DFT results

## m-zirconium oxide, point defect W_{Zr}, charge -1, spin 3/2, about C1 symmetry, nucleus: O with 2 Zr at 2.00 to 2.15 Å and 1 W at 2.03 Å, 2.03 Å from the atom with the most spin
DFT-HSE06 results
PAW-sphere p spin population of the atom: 0.012 electrons

## zincblende gallium(III) arsenide, point defect Hg_{Ga}, minimum-energy configuration at every charge state
DFT-r2SCAN results
charge-state -1 relaxation volume, Fermi level pinned to the valence band edge: 9.7 Å3
relaxation volume (charge state -1, electron reservoir at the CBM): -8.0 Å3
change in formation energy per unit tensile biaxial strain in the (001) plane for charge state -1 with the Fermi level at the valence band maximum: -50 meV/%
first derivative of the defect formation energy with respect to tensile strain, [110] uniaxial stress, q = -1, Fermi level pinned at the top of the valence band: -25 meV/%

## surface step AlH3Cl* + RuCl3* → RuHCl3* + AlH2Cl* on the Al/Ru-terminated (110) face of RuAl
harmonic transition-state theory on optB88-vdW//rev-vdW-DF2 results
remark: the same calculation in rev-vdW-DF2 missed its lab check on barriers; the path may rise further; only an estimate, as no saddle converged
200 °C forward rate constant per site at unit coverages, log10(k/s⁻¹): 12.1
300 °C forward rate constant per site at unit coverages, log10(k/s⁻¹): 12.2
400 °C forward rate constant per site at unit coverages, log10(k/s⁻¹): 12.3
lg(k_rev/s⁻¹) at 300 °C, site-normalised, unit coverages: 1.0

## O adatom on Si-terminated NbSi2(10-12) at an O precoverage of 13.7 nm⁻², supercell area of 1.53 nm²
rev-vdW-DF2 results
remark: the surface itself rearranges; the layer rearranges into a higher form than its reference, and a lower one may exist; the layer has a lower arrangement that the search missed; may include a further rebuilding of the surface
q_ads (Bader): -1.60 e
work function shift upon adsorption: 0.03 eV
highest-frequency harmonic mode of the adsorbate: 691 cm⁻¹

## intact Al–Sn bond near the interface of amorphous Al2O3 on a SnO(001) substrate, 0.7 Å into the SnO from interface 1, total charge 0, reaction: Al-Sn + HCl → Al-Cl + H-Sn
HSE06+D3(BJ) results
remark: one path at one site in one model; not checked against measurements
energy of the initial state with respect to the neutral site plus free HCl: -0.22 eV
apparent activation energy relative to the separated neutral site and gas-phase HCl: 0.95 eV
EFS − E(site⁰) − E(HCl, gas): 0.13 eV

## a-Ga-Zn-O (cation ratio Ga:Zn = 1:2), H atom (neighbours Zn at 1.58 Å (which has 3 O), Zn at 1.75 Å (3 O); nearest O at 2.56 and 2.75 Å) at interstitial H (charge -1; as H on metal; nearest metals Zn at 1.6 Å, Zn at 1.8 Å, Ga at 3.2 Å, Ga at 3.4 Å and Zn at 3.5 Å)
LAK on r2SCAN geometries results
remark: such values missed their lab check, which had only other elements; a learned potential made the glass; usually not the lowest form at this charge; includes a lasting rearrangement of the glass
nuclear quadrupole coupling constant C_Q of ²H: 0.074 MHz
EFG asymmetry parameter η: 0.30

## antipolar orthorhombic Pbca ZrO2 with cation fractions of 6.25% lanthanum and 6.25% tantalum, epitaxial constraint: polar phase (001), biaxial strain +2%, orientation of lowest energy for this phase, 1 SQS, Zr28La2Ta2O64
HSE06 on r2SCAN+rVV10 geometries results
remark: not checked against measurements
highest occupied electronic level measured from that of the polar Pca2_1 film, with energies lined up at the anions: 0.03 eV
conduction band edge relative to that of the polar Pca21 film, with levels aligned at the anions: -0.24 eV

## a-Ga-Zn-O (cation ratio Ga:Zn = 5:1), O atom (bonded to 2 Ga and 1 Zn; 2.68 Å from the defect) at an O vacancy holding one H (charge +1; as H on metal; the missing O was bonded to 2 Ga and 1 Zn; nearest metals Ga at 1.7 Å, Zn at 2.0 Å, Ga at 2.5 Å, Ga at 2.8 Å and Ga at 3.2 Å)
DFT-r2SCAN results
remark: such values missed their lab check; a learned potential made the glass
C_Q(¹⁷O): 5.68 MHz
EFG asymmetry parameter η: 0.55

## gas-phase reaction MoH2Cp2 + C6H5OH → MoH2(OC6H5)Cp + CpH, second reactant: a molecular model of a phenolic hydroxyl; surface modeled: an oxidised carbon mask, or a resist
ωB97M-V//ωB97X-D3(BJ) results
remark: not checked against measurements; part of the path wasn't followed, so the barrier may be higher
ΔH‡(298 K) relative to separated reactants on the singlet surface: 169.4 kJ mol⁻¹

## aqueous B-O bond cleavage of [B(OH)3-OSiH3]⁻ (borosilicate glass cluster model) by HF, dissociative mechanism, 3 additional explicit waters, etchant concentration 1 mol/L
ωB97M-V/SMD//B3LYP-D4 results
remark: this method missed its lab check
G_rel of the reactant complex (RC) at 25 °C, with the infinitely separated reactants set to zero: 2.1 kJ mol⁻¹
ΔG_rel of the first saddle point vs. separated reactants, B-O bond breaking, 25 °C: 20.4 kJ mol⁻¹
G_INT − ΣG(isolated reactants) at 25 °C for the bond-broken intermediate with the vacated site unoccupied: -24.1 kJ mol⁻¹
Gibbs energy of the B–F bond-forming transition state (TS2) at 25 °C measured from the reactants at infinite separation: 8.7 kJ mol⁻¹
Gibbs free energy of the product complex relative to the separated reactants at 25 °C: -10.4 kJ mol⁻¹

## AlSb (F-43m) with S on 3.12% of the Sb sites (5.4×10²⁰ cm⁻³), periodic array of neutral dopants, at the undoped r2SCAN+rVV10 lattice, no spin-orbit coupling
HSE06 on r2SCAN geometries results
remark: not checked against measurements; its carriers are neither clearly free nor bound
VBM shift upon doping, with host-core alignment: -0.053 eV
unfolded spectral weight of the valence band maximum: 95 %
S character of the VBM: 0.6 %

## unsupported monolayer graphene, recoil ejection of C from the surface, C at the very top of the surface launched straight out along the normal, 3×C-C bonds, A = 3.91 nm², T = 0 K
PBEsol on r2SCAN geometries results
remark: the same calculation in r2SCAN missed its lab check on differences between elements' cohesive energies; may be of another electronic state than r2SCAN's
energy cost of removing a neutral carbon atom with all atomic positions fixed: 16.23 eV

## the reaction HI* → H* + I* on Co/Si-terminated CoSi(100) precovered with 6.0 I per nm², 1.17 nm² cell
harmonic transition-state theory on r2SCAN+rVV10//rev-vdW-DF2 results
remark: the same calculation in rev-vdW-DF2 missed its lab check on clean surfaces' barriers; the slab's lower magnetic state isn't used
log10 k_fwd (s⁻¹) at 200 °C: 5.6
log10 k_fwd (s⁻¹) at 300 °C: 6.8
log10 k_fwd (s⁻¹) at 400 °C: 7.7
lg(k_rev/s⁻¹) at 300 °C, site-normalised, unit coverages: 6.3
common logarithm of the reaction probability per surface collision from the gas phase at 300 °C, layer blocking not included: -4.9

## hydrogen-terminated Ge(111) surface, neutral Se atom on Ge's site, 1.25 nm² supercell
HSE06-D3(BJ)//r2SCAN+rVV10 results
remark: r2SCAN+rVV10 missed its lab check
segregation energy from the eighth atomic layer to the top atomic layer (negative if favourable): -0.77 eV
layer-8-to-layer-4 segregation energy, negative if favored: 0.02 eV
segregation energy from the eighth atomic layer to the top atomic layer, with that site's H gone to the gas as ½ H2 (negative if favourable): -1.39 eV

## added Ir atom in a-Nb2O5, in charge state +1, mean value across supercells
PBEsol on r2SCAN geometries results
remark: not checked against measurements; a learned potential made the glass
migration energy barrier to a distance of 10 Å, referenced to the lowest site: 2.32 eV

## β-Si3N4(0001) slab capped with 6.0 NH2/nm² and 6.0 NH/nm², etch step (*N)ZrF3 + HF(g) + H2O(g) → *NH + H2O(g) + ZrF4(g) (HF breaking the last Zr-N back bond, with H2O as the proton's relay; once the site has reacted with 2 HF; Zr in place of the reacting Si atom; the site also has a dative bond to *NH2), cell area 1.50 nm²
RPBE//r2SCAN+rVV10 results
remark: not checked against measurements
ΔE_ads of the co-adsorbed reactant pair (negative if favorable): -0.67 eV
overall reaction energy (isolated reactants to isolated products): -0.70 eV
energy change on forming the adsorbed products from the separated reactants: -1.07 eV
desorption energy E_des of both gas-phase products: 0.37 eV